{"compound": "CsTlTaCl6", "space_group": "P3m1", "method": "r²SCAN", "ΔEf [eV/atom]": -1.6}
{"compound": "cubic Al2RhIr", "space_group": "Fm-3m", "method": "PBEsol", "ΔEf [eV/atom]": -1.0}
{"compound": "tetragonal Tl2MgSiTe4", "space_group": "I-42m", "method": "PBEsol", "ΔEf [eV/atom]": -0.4}
{"compound": "monoclinic Y6Sb5Se", "space_group": "C2/m", "method": "HSE06", "remark": "doubtful: it includes the strain energy of another functional's geometry", "ΔEf [eV/atom]": -1.5}
{"compound": "monoclinic Ta2MgO6", "space_group": "C2/m", "method": "HSE06", "remark": "doubtful: it includes the strain energy of another functional's geometry", "ΔEf [eV/atom]": -2.9}
{"compound": "tetragonal WTa2C3", "space_group": "I4/mmm", "method": "TM", "remark": "doubtful: it includes the strain energy of another functional's geometry", "ΔEf [eV/atom]": -0.4}
{"compound": "orthorhombic PbCd5Sn4Se2Te8", "space_group": "Amm2", "method": "PBEsol", "ΔEf [eV/atom]": -0.3}
{"compound": "orthorhombic PdHfSi", "space_group": "Pnma", "method": "SevenNet-0 (machine-learned potential)", "ΔEf [eV/atom]": -1.0}
{"compound": "tetragonal AgCoHf4", "space_group": "P4/mmm", "method": "HSE06", "remark": "doubtful: it includes the strain energy of another functional's geometry", "ΔEf [eV/atom]": -0.2}
{"compound": "orthorhombic BiNbZr6", "space_group": "Amm2", "method": "PET-OMat-S (machine-learned potential)", "ΔEf [eV/atom]": 0.0}
{"compound": "orthorhombic VTaSi", "space_group": "Pnma", "method": "HSE06", "remark": "doubtful: it includes the strain energy of another functional's geometry", "ΔEf [eV/atom]": -0.8}
{"compound": "rhombohedral NbZr2HfN4", "space_group": "R-3m", "method": "TM", "remark": "doubtful: it includes the strain energy of another functional's geometry", "ΔEf [eV/atom]": -1.7}
{"compound": "orthorhombic Cs2Te3", "space_group": "Cmc2_1", "method": "WC", "remark": "doubtful: it includes the strain energy of another functional's geometry", "ΔEf [eV/atom]": -0.7}
{"compound": "orthorhombic CuPtCe2Mg4", "space_group": "Amm2", "method": "HSE06", "remark": "doubtful: it includes the strain energy of another functional's geometry", "ΔEf [eV/atom]": -0.6}
{"compound": "TiSnSSe3", "space_group": "Cm", "method": "r²SCAN", "remark": "doubtful: it includes the strain energy of another functional's geometry", "ΔEf [eV/atom]": -0.8}
{"compound": "tetragonal Pt2Mo2TiTa3", "space_group": "I4mm", "method": "r²SCAN+SOC", "remark": "doubtful: it includes the strain energy of another functional's geometry", "ΔEf [eV/atom]": -0.5}